Simulation summary

oxygen interstitial in a-InGaZnO4, at a site where it rests at charge 0 as a peroxide ion, with O bonded to In at 2.22 Å, and O bonded to Ga at 1.92 Å, Ga at 2.08 Å, In at 2.39 Å
functional: HISS
remark: a learned potential made the glass; not checked against measurements, and a related check on crystals missed; a single hole may be bound too weakly; one site in one model; includes a lasting rearrangement of the glass
(0/−1) acceptor level below the conduction band: 1.51 eV
(−1/−2) double acceptor level below the conduction band: 1.75 eV
(0/−1) acceptor level above the valence band: 2.05 eV
(−1/−2) double acceptor level above the valence band: 1.80 eV

a-In2O3 containing one V_O, 180-atom cell, configuration 5
functional: DD-PBE0
remark: a learned potential made the glass; not checked against measurements
defect level +2/0 below EC (positive = below the CBM), with each charge state at its minimum-energy site: -0.47 eV

substitutional nitrogen impurity (N_O) in an amorphous oxide of In and Zn in the atomic ratio 1:2, at an O position whose bonds measured 1.96 and 2.03 Å to Zn and 2.06 and 2.46 Å to In before the defect was created
functional: HSE06
remark: a learned potential made the glass; not checked against measurements, and a related check on crystals missed; the RPA puts such levels lower in energy; one site in one model
(+1/−1) transition level below the conduction band: 0.55 eV

self-trapped holes (a peroxide at charge +2) in amorphous Ga2O3, on atoms within a few Å of an O site at the top of the valence band, originally bonded to Ga at 1.80 Å, Ga at 1.87 Å, Ga at 2.13 Å
functional: HISS
remark: a learned potential made the glass; not checked against measurements, and a related check on crystals missed; one site in one model
(+2/0) transition level below the conduction band: 3.17 eV
(+2/0) transition level above the valence band: 1.54 eV

interstitial H in amorphous In-Ga-Zn-O with an In:Ga:Zn atomic ratio of 1:1:4, 156-atom cell, configuration 3
functional: HSE06 (relaxed in HSE06)
remark: a learned potential made the glass; not checked against measurements; the RPA puts such levels lower in energy
depth of the (+1/-1) level below the conduction band edge with each charge state at its most stable site and only the hydride counted at -1: -0.77 eV
defect level +1/-1 below EC (positive = below the CBM), with each charge state at its minimum-energy site: -0.66 eV

O_i in a-In-Ga-O (In:Ga = 1:1), peroxide dumbbell when relaxed at charge 0, O–Ga 1.92 Å and O–In 2.27 Å at one end, O–Ga 1.91/2.05 Å at the other
functional: HSE06 (relaxed in HSE06)
remark: a learned potential made the glass; not checked against measurements, and a related check on crystals missed; one site in one model
(0/−1) acceptor level below the conduction band: 0.23 eV
(−1/−2) double acceptor level below the conduction band: 1.15 eV
(0/−2) transition level above the valence band: 1.97 eV
(0/−1) acceptor level above the valence band: 2.43 eV
(−1/−2) double acceptor level above the valence band: 1.51 eV

peroxy linkage formed by self-trapped holes (charge state +2) in an amorphous oxide of In and Ga in the atomic ratio 2:1, localized within a few Å of an O site at the valence band maximum, originally coordinated by two Ga (1.86, 1.87 Å) and one In (2.15 Å)
functional: r2SCAN
remark: a learned potential made the glass; not checked against measurements, and a related check on crystals missed; one site in one model
(+2/0) transition level below the conduction band: 1.21 eV
(+2/0) transition level above the valence band: 0.29 eV

an O vacancy in amorphous In-Ga-Zn oxide (In:Ga:Zn = 3:1:1), 168-atom sample no. 2
functional: HSE06
remark: a learned potential made the glass; not checked against measurements; the RPA puts such levels lower in energy
defect level +2/0 below EC (positive = below the CBM), with each charge state at its minimum-energy site: -0.85 eV

substitutional nitrogen impurity (N_O) in an amorphous oxide of Ga and Zn in the atomic ratio 1:2, parent site O, CN = 4: Ga (1.85 Å), Zn (1.97, 2.02, 2.12 Å)
functional: HSE06
remark: a learned potential made the glass; not checked against measurements, and a related check on crystals missed; the RPA puts such levels lower in energy; one site in one model
(+1/−1) transition level below the conduction band: 1.17 eV

F on O's site in amorphous In-Ga-Zn oxide (In:Ga:Zn = 1:3:2), at an O site originally bonded to Ga at 1.84 Å, Zn at 1.89 Å, In at 2.16 Å
functional: r2SCAN
remark: a learned potential made the glass; not checked against measurements; one site in one model; may include the glass's own relaxation; the ion has left its site, so it's more like an interstitial near a neutral vacancy
(+1/−1) transition level below the conduction band: -0.50 eV

interstitial O in amorphous In-Ga-Zn-O with an In:Ga:Zn atomic ratio of 2:1:3, at a site where it rests at charge 0 as a peroxide ion, with O bonded to Ga at 1.91 Å, In at 2.38 Å, and O bonded to Zn at 2.01 Å, Zn at 2.02 Å, Zn at 2.15 Å
functional: HSE06
remark: a learned potential made the glass; not checked against measurements, and a related check on crystals missed; a single hole may be bound too weakly; one site in one model; includes a lasting rearrangement of the glass
(0/−1) acceptor level below the conduction band: 0.17 eV
(−1/−2) double acceptor level below the conduction band: 1.38 eV
(0/−1) acceptor level above the valence band: 1.94 eV
(−1/−2) double acceptor level above the valence band: 0.73 eV

O_i in a-Ga-Zn-O (Ga:Zn = 1:5), site with a peroxide configuration at q = 0, O–Ga = 1.94 Å and O–Zn = 2.05, 2.23 Å on one O, O–Zn = 1.97, 2.14 Å on the other
functional: r2SCAN
remark: a learned potential made the glass; not checked against measurements, and a related check on crystals missed; the RPA puts such levels lower in energy; one site in one model
(0/−2) transition level below the conduction band: 0.94 eV

interstitial O in amorphous In-Ga-Zn-O with an In:Ga:Zn atomic ratio of 10:1:1, O_a–O_b peroxo species when q = 0, r(O_a–In) = 2.29, 2.37 Å, r(O_b–Zn) = 2.07 Å, r(O_b–In) = 2.18, 2.30 Å
functional: HSE06
remark: a learned potential made the glass; not checked against measurements, and a related check on crystals missed; a single hole may be bound too weakly; one site in one model
(0/−1) acceptor level below the conduction band: 0.64 eV
(−1/−2) double acceptor level below the conduction band: 0.65 eV
(0/−1) acceptor level above the valence band: 1.43 eV
(−1/−2) double acceptor level above the valence band: 1.43 eV

O_i in a-In-Zn-O (In:Zn = 1:3), at a site where it rests at charge 0 as a peroxide ion, with O bonded to Zn at 2.06 Å, Zn at 2.06 Å, In at 2.40 Å, and O bonded to Zn at 1.96 Å, Zn at 2.16 Å, Zn at 2.24 Å
functional: HSE06
remark: a learned potential made the glass; not checked against measurements, and a related check on crystals missed; a single hole may be bound too weakly; one site in one model; includes a lasting rearrangement of the glass; a lower form of another sort isn't counted
(−1/−2) double acceptor level below the conduction band: 1.66 eV
(−1/−2) double acceptor level above the valence band: 0.47 eV

substitutional fluorine impurity (F_O) in an amorphous oxide of Ga and Zn in the atomic ratio 2:1, at an O position whose bonds measured 1.85 and 1.92 Å to Ga and 2.20 and 2.24 Å to Zn before the defect was created
functional: HSE06 (relaxed in HSE06)
remark: a learned potential made the glass; not checked against measurements; one site in one model; may include the glass's own relaxation; includes a lasting rearrangement of the glass
(+1/−1) transition level below the conduction band: -0.66 eV

an O vacancy in amorphous In-Ga-Zn oxide (In:Ga:Zn = 2:1:1), 171-atom sample no. 3
functional: r2SCAN
remark: a learned potential made the glass; not checked against measurements; the RPA puts such levels lower in energy
defect level +2/0 below EC (positive = below the CBM), with each charge state at its minimum-energy site: -0.50 eV

N on O's site in amorphous In-Zn oxide (In:Zn = 1:1), at an O site originally bonded to Zn at 1.95 Å, In at 2.05 Å, In at 2.11 Å
functional: HSE06
remark: a learned potential made the glass; not checked against measurements, and a related check on crystals missed; the RPA puts such levels lower in energy; one site in one model
(+1/−1) transition level below the conduction band: 0.23 eV

interstitial H in amorphous In-Ga oxide (In:Ga = 1:2), 180-atom sample no. 2
functional: r2SCAN
remark: a learned potential made the glass; not checked against measurements; the RPA puts such levels lower in energy
depth of the (+1/-1) level below the conduction band edge with each charge state at its most stable site and only the hydride counted at -1: -0.91 eV
defect level +1/-1 below EC (positive = below the CBM), with each charge state at its minimum-energy site: -0.51 eV

N on O's site in amorphous In-Zn oxide (In:Zn = 2:1), at an O site originally bonded to Zn at 1.98 Å, In at 2.12 Å, In at 2.12 Å, In at 2.59 Å
functional: HSE06 (relaxed in HSE06)
remark: a learned potential made the glass; not checked against measurements, and a related check on crystals missed; one site in one model
(+1/0) donor level below the conduction band: 0.50 eV
(0/−1) acceptor level below the conduction band: 0.59 eV
(+1/−1) transition level above the valence band: 1.42 eV
(+1/0) donor level above the valence band: 1.47 eV
(0/−1) acceptor level above the valence band: 1.38 eV

Cr substituting for N in free-standing single-layer h-BN
functional: r²SCAN+rVV10 + SOC
remark: the conduction band edge is a weakly bound state; such values missed their lab check
(+2/+1) double donor level below the conduction band: 6.55 eV
(+1/0) donor level below the conduction band: 4.13 eV
(0/−1) acceptor level below the conduction band: 1.26 eV

interstitial O in amorphous In-Ga-Zn oxide (In:Ga:Zn = 1:3:6), at a site where it rests at charge 0 as a peroxide ion, with O bonded to Ga at 2.25 Å, In at 2.27 Å, and O bonded to Ga at 1.92 Å, Zn at 2.03 Å, Zn at 2.27 Å
functional: r2SCAN
remark: a learned potential made the glass; not checked against measurements, and a related check on crystals missed; a single hole may be bound too weakly; one site in one model
(0/−1) acceptor level below the conduction band: 0.68 eV
(−1/−2) double acceptor level below the conduction band: 0.70 eV
(0/−1) acceptor level above the valence band: 0.77 eV
(−1/−2) double acceptor level above the valence band: 0.75 eV

V_O in amorphous In-Ga-O (In:Ga = 3:1 at. ratio), site-averaged value
functional: DD-PBE0
remark: a learned potential made the glass; not checked against measurements; leaves out sites that trap nothing, so probably too deep for the whole film; some of its traps are shallow in r2SCAN, and may ionise in a larger cell
(+2/0) transition level below the conduction band: -0.10 eV
Ec − E(+2/0), both charge states taken after any downhill hop: -0.32 eV
(+2/0) level depth below EC, both charge states fixed at one site: 0.11 eV

interstitial H in amorphous In-Ga-Zn oxide (In:Ga:Zn = 5:1:3), 168-atom sample no. 2
functional: DD-PBE0
remark: a learned potential made the glass; not checked against measurements
depth of the (+1/-1) level below the conduction band edge with each charge state at its most stable site and only the hydride counted at -1: -0.69 eV
defect level +1/-1 below EC (positive = below the CBM), with each charge state at its minimum-energy site: -0.51 eV

F_O defect in a-In-Ga-Zn-O with a cation ratio of In:Ga:Zn = 3:2:1, O site with Ga–O = 1.82 Å, Zn–O = 1.88 Å and In–O = 2.14 Å before defect formation
functional: HSE06
remark: a learned potential made the glass; not checked against measurements; one site in one model
(+1/−1) transition level below the conduction band: -0.87 eV